Calculated properties

Formula  Symmetry  System  Method  Result  experiment
NaBa₂(O₂)₃  P4₂/mnm, no. 136  -  r2SCAN  density 4.27 g/cm³; energy above competing phases 103 meV/atom; cohesive energy 4.04 eV/atom; states at Fermi level 0.23 per eV per atom  -
ScHfRe₃Al  P6₃mc, no. 186  -  r2SCAN  density 13.23 g/cm³; energy above competing phases -5 meV/atom; cohesive energy 6.60 eV/atom; states at Fermi level 0.45 per eV per atom  -
TaW₂Pt₂  P4/mmm, no. 123  -  r2SCAN  density 19.42 g/cm³; energy above competing phases 190 meV/atom; cohesive energy 7.35 eV/atom; states at Fermi level 0.75 per eV per atom  -
Ni₁₆GaSi₃₁  I-43m, no. 217  -  LDA  density 5.09 g/cm³; energy above competing phases -3 meV/atom; states at Fermi level 0.28 per eV per atom  -
RbK₂PrV₂O₈  C2/m, no. 12  -  r2SCAN  density 3.60 g/cm³  -
Mg3CrN4  I-42m  -  r2SCAN+rVV10  density 3.15 g/cm³; energy above competing phases 40 meV/atom; cohesive energy 4.42 eV/atom  -
Na₃NbO₄  P2/c, no. 13  -  r2SCAN  density 3.90 g/cm³; energy above competing phases 8 meV/atom; cohesive energy 5.06 eV/atom  Na3NbO4 (monoclinic, C2/m): density 3.84 g/cm³
Mn2Ga2S5  P-3m1  -  r2SCAN  density 3.73 g/cm³; cohesive energy 3.93 eV/atom  density 3.73 g/cm³ (trigonal)
CaHf₃N₅  Cmcm, no. 63  -  r2SCAN  density 9.31 g/cm³; energy above competing phases 150 meV/atom; cohesive energy 6.65 eV/atom; states at Fermi level 0.30 per eV per atom  -
C40 TaGe₂  P6₄22, no. 181  -  PBEsol  density 11.42 g/cm³; energy above competing phases -73 meV/atom; states at Fermi level 0.41 per eV per atom  density 11.392 g/cm³ (CrSi2 type, X-ray density)
NbMnSi  Pnma, no. 62  -  r2SCAN  density 6.90 g/cm³; energy above competing phases -72 meV/atom; cohesive energy 5.39 eV/atom; states at Fermi level 0.30 per eV per atom  -
Hg(HF)₂(OH)F  P2₁/m, no. 11  -  r2SCAN+rVV10  density 5.75 g/cm³; energy above competing phases 42 meV/atom; cohesive energy 3.09 eV/atom  -
Ti₅Si₃O  P6₃/mcm, no. 193  -  r2SCAN  density 4.64 g/cm³; energy above competing phases -54 meV/atom; cohesive energy 5.79 eV/atom; states at Fermi level 0.53 per eV per atom  -
Y₁₅AuTi₁₅MoO₅₆  R-3m, no. 166  -  r2SCAN  density 5.19 g/cm³; energy above competing phases 31 meV/atom; cohesive energy 6.91 eV/atom  -
LiVMoO₆  P2₁/m, no. 11  -  r2SCAN+rVV10  density 4.02 g/cm³; energy above competing phases 6 meV/atom; cohesive energy 5.64 eV/atom  -
Ca₆Sc₁₅Th₂HfO₃₂  Pm, no. 6  -  r2SCAN  density 5.11 g/cm³; energy above competing phases 89 meV/atom; states at Fermi level 0.20 per eV per atom  -
CsZr₁₈Si₁₈Te₁₈  I4/mmm, no. 139  -  r2SCAN+rVV10  density 5.03 g/cm³; energy above competing phases 32 meV/atom; cohesive energy 5.27 eV/atom; states at Fermi level 0.27 per eV per atom  -
Nb₂Ag₂Hg₇Pb₅S₄  P-3m1, no. 164  -  r2SCAN  density 10.25 g/cm³; energy above competing phases 33 meV/atom; cohesive energy 2.77 eV/atom; states at Fermi level 0.37 per eV per atom  -
MgWMoN₄H₂  P3m1, no. 156  -  r2SCAN+rVV10  density 7.67 g/cm³; energy above competing phases 1 meV/atom; cohesive energy 5.28 eV/atom  -
Sr4Mg2RuO4  I4/mmm  -  r2SCAN+rVV10  density 5.03 g/cm³; energy above competing phases 97 meV/atom; cohesive energy 4.83 eV/atom  -
CoHf2Te2  C2/m  -  r2SCAN+rVV10  density 9.06 g/cm³; energy above competing phases 406 meV/atom; cohesive energy 5.02 eV/atom; states at Fermi level 0.30 per eV per atom  -
Ba₂Sc₅In₃O₂  I4/mmm, no. 139  -  r2SCAN  density 5.10 g/cm³; energy above competing phases 24 meV/atom; cohesive energy 4.50 eV/atom; states at Fermi level 0.10 per eV per atom  -
BiTa₆O₁₀(AsO₄)₅  P2, no. 3  -  r2SCAN+rVV10  density 6.85 g/cm³; energy above competing phases 69 meV/atom; cohesive energy 5.82 eV/atom  -
Hf32Pb16O  I-42m  no spin  r2SCAN  density 13.86 g/cm³; cohesive energy 5.37 eV/atom; states at Fermi level 0.38 per eV per atom  -